| Compound | Space group | System | Theory | Remark | Result |
|---|---|---|---|---|---|
| 4H-SiC | - | B incorporated on the C sublattice complexed with a vacant Si site, on the hexagonal site of C and the quasi-cubic site of Si, net spin 1 μB at charge -2 and 0 μB at charge -3 | DD-r2SCAN | the same atoms are lower as another defect; such values missed their lab check | emission width at 0 K (hole capture at charge -3) 0.35 eV |
| Co(CO)2 on Al/Co-terminated CoAl(110) with 5.5 preadsorbed AlCl per nm² | - | 0.91 nm² cell | optB88-vdW//rev-vdW-DF2 | the same calculation in rev-vdW-DF2 missed its lab check on clean surfaces; the layer rearranges into a higher form than its reference, and a lower one may exist | formation energy (against Co(s), CH4(g), H2O(g) and H2(g)) 1.74 eV |
| amorphous In-Ga-Zn oxide (In:Ga:Zn = 3:2:1) | - | In atom (bonded to 6 O at 2.06 to 2.21 Å), defect-free, quenched sample 7 | LAK on r2SCAN geometries | such values missed their lab check, which had only other elements; a learned potential made the glass | quadrupole coupling C_Q of ¹¹⁵In 137 MHz |
| reaction Ir(CH2CHCH2)* + O* → Ir* + CH2CH(CH2)O* on Ir(100) | - | - | harmonic transition-state theory on rev-vdW-DF2 | this method missed its lab check on barriers; the saddle is only one stage's, and another may be higher; DFT didn't follow the whole path; an earlier saddle may be higher | log10 of the forward rate constant in s⁻¹ (200 °C, per site at unit coverages) -0.6; log10 of the forward rate constant in s⁻¹ (300 °C, per site at unit coverages) 1.7; log10 of the forward rate constant in s⁻¹ (400 °C, per site at unit coverages) 3.3; log10 of the backward rate constant in s⁻¹ (300 °C, per site at unit coverages) 5.1 |
| ordered Ga0.5Al0.5Sb | #115 | Mo in an interstitial position, an ordered alloy | r2SCAN+rVV10 with HSE06 band edges | a lower state may be missing; such peaks were too low in GaN | emission peak if radiative (electron capture at charge +1) 0.52 eV |
| conversion of surface-bound cyclo[C(CH)CHCHCHCH] to cyclo[C(C)CHCHCHCH] by O adatoms, with OH* as co-product, on Rh(100) | - | - | optB88-vdW//rev-vdW-DF2 | the same calculation in rev-vdW-DF2 missed its lab check | activation barrier from the separately adsorbed reactants 1.10 eV |
| OH-terminated α-cristobalite SiO2(101) with 4.9 OH nm⁻² as single silanols | - | reaction O-H* + Ti(OEt)4 → O-Ti(OEt)3* + EtOH (first ligand exchange), 1.63 nm² cell | rev-vdW-DF2//r2SCAN+rVV10 | not checked against measurements | adsorption energy before reaction (negative if bound) -1.36 eV; reaction energy (from the separated reactants to the separated products) -0.81 eV; reaction energy (from the separated reactants to the separated products, at the best site found) -1.00 eV; reaction energy (from the separated reactants to the adsorbed products, before desorption) -1.51 eV; desorption energy of the gaseous product 0.70 eV |
| amorphous Al2O3 with a surface OH density of 7.2 nm⁻² | - | band of the Al-O stretch of OH bonded to Al (mixed with the antisymmetric Al-O stretch of OH bonded to three Al; the 3rd highest in wavenumber of 3 such; one mode per cell), 1.1 nm² cell | r2SCAN+rVV10 | one small patch, and a learned potential made the glass | mean length of the stretching bonds 1.789 Å; Cartesian force constant between the bond's two atoms (along the bond) 13.5 eV/Å² |
| diamond(100)-(2×1), with one H on each dimer atom, after adsorbing 7.9 O per nm² | - | reaction 1/2 O2(g) → O(surface), 1.01 nm² cell | HSE06//r2SCAN+rVV10 | r2SCAN+rVV10 missed its lab check on metals | mean reaction energy (from zero up to this coverage) -1.78 eV; mean reaction energy (from 2.0 per nm² up to this coverage) -1.82 eV |
| Ca-substituted GaAs (F-43m, Ga-site dopant fraction 6.25%, dopant concentration 1.4×10²¹ cm⁻³) | - | periodic array of neutral dopants, at the undoped r2SCAN lattice, no spin-orbit coupling | LAK on r2SCAN geometries | not checked against measurements | number of free holes per dopant 1 |
| ordered Hf0.5Zr0.5O2 | #7 | Ta incorporated on the Hf sublattice, polar orthorhombic phase, Hf and Zr in alternate (001) planes, charge 0, spin 1/2, about C1 symmetry, nucleus: O with 1 Ta at 2.09 Å, 2 Zr at 2.14 to 2.25 Å and 1 Hf at 2.28 Å, 2.09 Å from the atom with the most spin | PBEsol on HSE06 geometries | - | isotropic ¹⁷O hyperfine coupling a 2.07 MHz; axial ¹⁷O hyperfine coupling b (A∥ = a + 2b) -1.94 MHz; quadrupole coupling eQVzz/h of ¹⁷O -1.58 MHz; net spin on the atom (in its Voronoi cell) 0.022 electrons |
| monoclinic ZrO2 | P21/c | Hf on Zr's site next to Mg on Zr's site, charge -1, spin 1/2, about C1 symmetry, nucleus: O with 1 Hf at 2.05 Å and 2 Zr at 2.08 to 2.21 Å, 2.68 Å from the atom with the most spin | PBEsol on HSE06 geometries | this charge is never the stable one | isotropic ¹⁷O hyperfine coupling a -8.55 MHz; axial ¹⁷O hyperfine coupling b (A∥ = a + 2b) -13.9 MHz; net spin on the atom (in its Voronoi cell) 0.089 electrons |